{"compound": "Eu1 Lu1 Pd2", "space_group": "P4/mmm, #123", "method": "DFT (r2SCAN)", "mean Bader effective charge QB of Eu [e]": 1.19, "mean Bader effective charge QB of Lu [e]": 1.61, "mean Bader effective charge QB of Pd [e]": -1.40}
{"compound": "Ni(NO3)2·4H2O", "space_group": "P-1, #2", "method": "r2SCAN+U+rVV10", "mean Bader effective charge QB of N [e]": 0.90, "mean Bader effective charge QB of H [e]": 0.64, "mean Bader effective charge QB of Ni [e]": 1.43, "mean Bader effective charge QB of O [e]": -0.84}
{"compound": "Mn8 Nb3 V1", "space_group": "P1, #1", "method": "DFT (r2SCAN)", "mean Bader effective charge QB of Nb [e]": 0.63, "mean Bader effective charge QB of V [e]": 0.73, "mean Bader effective charge QB of Mn [e]": -0.33}
{"compound": "Bi1 Cr1 O4", "space_group": "Cmmm, #65", "method": "r2SCAN+U", "mean Bader effective charge QB of Bi [e]": 2.64, "mean Bader effective charge QB of Cr [e]": 1.95, "mean Bader effective charge QB of O [e]": -1.15}
{"compound": "Al7 Mn5 Sc1", "space_group": "Imm2, #44", "method": "DFT (r2SCAN)", "mean Bader effective charge QB of Sc [e]": 1.53, "mean Bader effective charge QB of Mn [e]": -0.90, "mean Bader effective charge QB of Al [e]": 0.42}
{"compound": "Ir1 Pd2 Te4", "space_group": "C2/m, #12", "method": "DFT (r2SCAN)", "mean Bader effective charge QB of Pd [e]": -0.11, "mean Bader effective charge QB of Ir [e]": -0.37, "mean Bader effective charge QB of Te [e]": 0.15}
{"compound": "Al1 As1 In2 Se3", "space_group": "Cm, #8", "method": "r2SCAN+rVV10", "mean Bader effective charge QB of In [e]": 1.04, "mean Bader effective charge QB of Al [e]": 2.15, "mean Bader effective charge QB of As [e]": -1.41, "mean Bader effective charge QB of Se [e]": -0.94}
{"compound": "Np1 Sb2 Te6 Tl3", "space_group": "C2/m, #12", "method": "r2SCAN+rVV10", "mean Bader effective charge QB of Tl [e]": 0.45, "mean Bader effective charge QB of Np [e]": 1.63, "mean Bader effective charge QB of Sb [e]": 0.68, "mean Bader effective charge QB of Te [e]": -0.72}
{"compound": "Co1 Cu1 Sc2", "space_group": "Fm-3m, #225", "method": "DFT (r2SCAN)", "mean Bader effective charge QB of Sc [e]": 1.46, "mean Bader effective charge QB of Co [e]": -1.50, "mean Bader effective charge QB of Cu [e]": -1.42}
{"compound": "Ga3 In1 N4", "space_group": "Cm, #8", "method": "DFT (r2SCAN)", "mean Bader effective charge QB of In [e]": 1.56, "mean Bader effective charge QB of Ga [e]": 1.64, "mean Bader effective charge QB of N [e]": -1.62}
{"compound": "Cu2 In1 Pt3", "space_group": "Cmmm, #65", "method": "DFT (r2SCAN)", "mean Bader effective charge QB of Pt [e]": -0.57, "mean Bader effective charge QB of Cu [e]": 0.37, "mean Bader effective charge QB of In [e]": 0.96}
{"compound": "C12H15NOS", "space_group": "P-1, #2", "method": "r2SCAN+rVV10", "mean Bader effective charge QB of C [e]": 0.11, "mean Bader effective charge QB of H [e]": 0.08, "mean Bader effective charge QB of O [e]": -1.22, "mean Bader effective charge QB of N [e]": -1.37, "mean Bader effective charge QB of S [e]": 0.08}
{"compound": "Cu2 Rb2 Se4 Th1", "space_group": "C2/m, #12", "method": "r2SCAN+rVV10", "mean Bader effective charge QB of Rb [e]": 0.79, "mean Bader effective charge QB of Cu [e]": 0.35, "mean Bader effective charge QB of Th [e]": 2.18, "mean Bader effective charge QB of Se [e]": -1.11}
{"compound": "Cl4 Cu1 Rb1", "space_group": "C2/c, #15", "method": "r2SCAN+rVV10", "mean Bader effective charge QB of Rb [e]": 0.87, "mean Bader effective charge QB of Cu [e]": 1.03, "mean Bader effective charge QB of Cl [e]": -0.47}
{"compound": "Hf2 N3 Sc4 Sn3", "space_group": "C2/c, #15", "method": "DFT (r2SCAN)", "mean Bader effective charge QB of Sc [e]": 1.55, "mean Bader effective charge QB of Hf [e]": 1.59, "mean Bader effective charge QB of Sn [e]": -1.09, "mean Bader effective charge QB of N [e]": -2.03}
{"compound": "Al1 Sr3 Zn1", "space_group": "Cmcm, #63", "method": "r2SCAN+rVV10", "mean Bader effective charge QB of Sr [e]": 1.10, "mean Bader effective charge QB of Zn [e]": -1.43, "mean Bader effective charge QB of Al [e]": -1.88}